Calculated properties

[GAM] Au3InSbBi (space group P21/m) (remark: doubtful: it includes the strain energy of another functional's geometry): energy of formation = 0.14 eV/atom
[DFT (r2SCAN)] SnGe6Se5Te2 (space group Imm2): energy of formation = -0.14 eV/atom
[r²SCAN+D3(BJ)] Y3Sc5C2N2S4 (space group Cm): energy of formation = -1.93 eV/atom
[DFT-PBEsol] Nb2Mo3Si10 (space group Fmmm): energy of formation = -0.58 eV/atom
[vdW-DF-C09] Hf5SnSb2 (space group I4/mcm) (remark: doubtful: it includes the strain energy of another functional's geometry): energy of formation = -0.47 eV/atom
[PET-OMAD-S (machine-learned potential)] SrMg2Ag4 (space group I4/mmm): energy of formation = -0.23 eV/atom
[hybrid DFT (HSE06)] SrBiO3 (space group R3): energy of formation = -1.81 eV/atom
[SOGGA] Pd2Co2Ni2Si3 (space group Amm2): energy of formation = -0.61 eV/atom
[DFT (r2SCAN)] CeCu2Si2 (space group I4/mmm): energy of formation = -0.59 eV/atom
[DFT (r2SCAN)] VFe4S4 (space group I4/m) (remark: doubtful: it includes the strain energy of another functional's geometry): energy of formation = -0.33 eV/atom
[DFT-PBEsol] Co3AgCu3 (space group R3m): energy of formation = 0.14 eV/atom
[DFT (r2SCAN)] Ta2AgAl3 (space group P63/mmc): energy of formation = -0.27 eV/atom
[r²SCAN+SOC] SrGeN2 (space group P21/c) (remark: doubtful: it includes the strain energy of another functional's geometry): energy of formation = -0.71 eV/atom
[hybrid DFT (HSE06)] Cs2KRbTe6 (space group Cm): energy of formation = -0.83 eV/atom
[DFT (r2SCAN)] Mg2CoSn (space group P63/mmc): energy of formation = -0.04 eV/atom
[SevenNet-0 (machine-learned potential)] La2RhSn4 (space group Amm2): energy of formation = -0.78 eV/atom
[hybrid DFT (HSE06)] Ga2Al3N4P (space group I-4m2) (remark: doubtful: it includes the strain energy of another functional's geometry): energy of formation = -0.96 eV/atom
[DFT (r2SCAN)] Hf2TiRh3 (space group P4/mmm): energy of formation = -0.84 eV/atom
[DFT (LDA)] ScGeBiTe4 (space group R3m): energy of formation = -0.51 eV/atom
[DFT (r2SCAN)] Rb2MgClBr3 (space group Immm): energy of formation = -2.07 eV/atom
[SOGGA] Ti3TaRu2 (space group P4/mmm) (remark: doubtful: it includes the strain energy of another functional's geometry): energy of formation = -0.48 eV/atom
[MACE-MPA-0 (machine-learned potential)] hexagonal YH3O3 (space group P63/m): energy of formation = -2.10 eV/atom; vs experiment: formation enthalpy = -1435 kJ/mol (298 K)
[DFT (r2SCAN)] Be2Ge2PSb2As (space group P1): energy of formation = -0.11 eV/atom
[hybrid DFT (HSE06)] PtNi2Al3 (space group P-3m1) (remark: doubtful: it includes the strain energy of another functional's geometry): energy of formation = -0.86 eV/atom
[r²SCAN+rVV10] ordered PtSe1.5S0.5 (space group P-3m1) (remark: doubtful: it includes the strain energy of another functional's geometry): energy of formation = -0.46 eV/atom
[hybrid DFT (HSE06)] Ti2Co2In (space group P4/mbm) (remark: doubtful: it includes the strain energy of another functional's geometry): energy of formation = -0.14 eV/atom
[DFT-PBEsol] Sc4Cu3AuGa4 (space group Pm): energy of formation = -0.60 eV/atom
[DFT (r2SCAN)] Ca2Pd4Ga3Si (space group P-4m2): energy of formation = -0.74 eV/atom
[DFT-PBEsol] NaGaSi (space group P63/mmc): energy of formation = -0.06 eV/atom
[PET-OMat-S (machine-learned potential)] Hf3PdNiCuAl3 (space group P-6): energy of formation = -0.58 eV/atom
[SG4] ruthenium diselenide (RuSe2) (space group C2/m), 2D sheet, 1 layer thick (remark: doubtful: it includes the strain energy of another functional's geometry): energy of formation = -0.34 eV/atom
[SevenNet-l3i5 (machine-learned potential)] ordered Zr0.5Ti0.5Ag4 (space group C2/m): energy of formation = 0.01 eV/atom